{"formula": "Ca5LaCo6N6 (101) surface", "sg": "C222", "xc": "r2SCAN", "surface energy [J/m2]": 1.49}
{"formula": "Ru2OBr2Cl4", "sg": "Cm", "case": "(101) surface", "xc": "r²SCAN+rVV10", "surface energy [J/m2]": 0.18}
{"formula": "NbIn5Al", "sg": "P-62m", "xc": "r2SCAN", "volume [Å³/atom]": 23.6}
{"formula": "La3O4F", "sg": "P-1", "xc": "r2SCAN", "formation energy [eV/atom]": -3.83}
{"formula": "NbFe4Si2", "sg": "P42/mnm", "case": "(201) surface", "xc": "r2SCAN", "remark": "perhaps lowered by a distortion", "surface energy [J/m2]": 2.13}
{"formula": "BiOS", "sg": "P4/nmm", "xc": "r²SCAN+rVV10", "density [g/cm³]": 7.57, "energy above competing phases [meV/atom]": 336, "cohesive energy [eV/atom]": 3.49, "states at Fermi level [per eV per atom]": 0.16}
{"formula": "ZrTcO4", "sg": "P2/c", "xc": "r2SCAN", "volume [Å³/atom]": 11.8}
{"formula": "BaW2O6", "sg": "C2/m", "xc": "r²SCAN+U", "calculated band gap [eV]": 1.85}
{"formula": "Y2MnTe4", "sg": "Fd-3m", "xc": "r²SCAN+rVV10", "largest atomic moment [μB]": 4.40, "magnetisation [T]": 0.00, "lead of parallel spins over the best other order [meV per magnetic atom]": -4}
{"formula": "Cs2FeVSe4", "sg": "P4222", "xc": "r²SCAN+rVV10", "density [g/cm³]": 4.67, "energy above competing phases [meV/atom]": 55, "cohesive energy [eV/atom]": 3.86}
{"formula": "Zn2HfO4", "sg": "Pc", "xc": "r2SCAN", "calculated band gap [eV]": 1.78}
{"formula": "BaFe2S4", "sg": "Fddd", "xc": "HSE06", "calculated least direct gap [eV]": 2.37}
{"formula": "Mn3FeV2F12", "sg": "P2", "xc": "r²SCAN+U", "density [g/cm³]": 4.08, "energy above competing phases [meV/atom]": 40}
{"formula": "MgZn3O4", "sg": "Cm", "xc": "r2SCAN", "net magnetic moment [μB/atom]": 0.00}
{"formula": "Cu2ScAlO4", "sg": "P3", "xc": "r2SCAN", "volume [Å³/atom]": 11.3}
{"formula": "CoRhBi", "sg": "P4/nmm", "xc": "r²SCAN+rVV10", "calculated band gap [eV]": 0.00}